Calculated properties

* cotunnite-type SrH2 [Pnma]: r2SCAN mass density 3.35 g/cm³, formation energy with respect to competing phases -573 meV per atom, cohesive energy (E_coh) 2.82 eV per atom [experimental value: density = 3.26 g/cm³ (orthorhombic), cohesive energy = 2.69 eV per atom]
* LiBF4 [I-4, #82]: r2SCAN mass density 1.77 g/cm³, cohesive energy (E_coh) 5.04 eV per atom [experimental value: LiBF4 (orthorhombic): density = 1.967 g/cm³]
* LaIrPtAl2 [I4mm]: PBE mass density 9.84 g/cm³, formation energy with respect to competing phases 18 meV per atom, cohesive energy (E_coh) 5.77 eV per atom, total DOS at the Fermi energy 0.59 per eV per atom
* Ag6Mo2O7ClF3 [P3m1]: r2SCAN mass density 6.11 g/cm³, formation energy with respect to competing phases -14 meV per atom, cohesive energy (E_coh) 4.15 eV per atom
* MnCu3As [P4/nmm, #129]: r2SCAN+rVV10 mass density 8.06 g/cm³, cohesive energy (E_coh) 3.93 eV per atom, total DOS at the Fermi energy 0.279 per eV per atom
* Cs2Ni3Sb4 [Cmcm]: r2SCAN mass density 5.64 g/cm³, formation energy with respect to competing phases 148 meV per atom, cohesive energy (E_coh) 3.07 eV per atom, total DOS at the Fermi energy 0.42 per eV per atom
* Mg2Ti2NbN5 [Pnma, #62]: r2SCAN mass density 5.17 g/cm³, formation energy with respect to competing phases -12 meV per atom, cohesive energy (E_coh) 5.89 eV per atom
* TaTl8S [P-3m1, #164]: r2SCAN+rVV10 mass density 11.48 g/cm³, formation energy with respect to competing phases 50 meV per atom, cohesive energy (E_coh) 3.19 eV per atom, total DOS at the Fermi energy 0.51 per eV per atom
* CaHo2ZrN4 [Fmm2, #42]: r2SCAN mass density 7.72 g/cm³, formation energy with respect to competing phases 33 meV per atom
* Rb2Sr(O2)2 [Ibam, #72]: r2SCAN mass density 4.15 g/cm³, formation energy with respect to competing phases 10 meV per atom, cohesive energy (E_coh) 3.66 eV per atom
* KAlBr4 [Pnna, #52]: r2SCAN+rVV10 mass density 3.29 g/cm³, formation energy with respect to competing phases -50 meV per atom, cohesive energy (E_coh) 3.34 eV per atom
* K3La5As6 [R3, #146]: r2SCAN+rVV10 mass density 5.16 g/cm³, formation energy with respect to competing phases 159 meV per atom, cohesive energy (E_coh) 4.31 eV per atom
* RaVN2F4 [I-4m2, #119]: r2SCAN+U mass density 5.00 g/cm³, formation energy with respect to competing phases 111 meV per atom
* ScOBr·H2O [P2_1/m, #11]: r2SCAN+rVV10 mass density 3.20 g/cm³, formation energy with respect to competing phases 33 meV per atom, cohesive energy (E_coh) 4.74 eV per atom
* Rb2LuYO4 [P2/m]: r2SCAN mass density 6.22 g/cm³, formation energy with respect to competing phases 4 meV per atom, cohesive energy (E_coh) 5.61 eV per atom
* KLaHf2S6 [C2/m, #12]: PBEsol mass density 4.14 g/cm³
* LuCuMg3S5 [Cmcm, #63]: r2SCAN mass density 4.35 g/cm³, cohesive energy (E_coh) 4.38 eV per atom
* rhombohedral SrUO4: r2SCAN mass density 7.86 g/cm³, formation energy with respect to competing phases -64 meV per atom, cohesive energy (E_coh) 6.55 eV per atom
* KLaVO4 [P4/nmm, #129]: r2SCAN mass density 5.02 g/cm³, formation energy with respect to competing phases 29 meV per atom, cohesive energy (E_coh) 5.94 eV per atom
* Li3AuS2 [Ibam, #72]: r2SCAN mass density 4.56 g/cm³, formation energy with respect to competing phases -6 meV per atom, cohesive energy (E_coh) 3.52 eV per atom
* ScZrRu2Ge2 [P-62m, #189]: PBE mass density 8.07 g/cm³, cohesive energy (E_coh) 6.00 eV per atom, total DOS at the Fermi energy 0.44 per eV per atom
* Ca2Cu3GaSb [P6_3/mmc, #194]: r2SCAN mass density 5.22 g/cm³, formation energy with respect to competing phases 84 meV per atom, cohesive energy (E_coh) 3.51 eV per atom, total DOS at the Fermi energy 0.33 per eV per atom
* Mn2CuBe6 [P-3m1], no spin: r2SCAN mass density 4.91 g/cm³, cohesive energy (E_coh) 3.72 eV per atom, total DOS at the Fermi energy 0.552 per eV per atom
* KYCdO3 [Cmcm, #63]: r2SCAN+rVV10 mass density 4.37 g/cm³, cohesive energy (E_coh) 4.80 eV per atom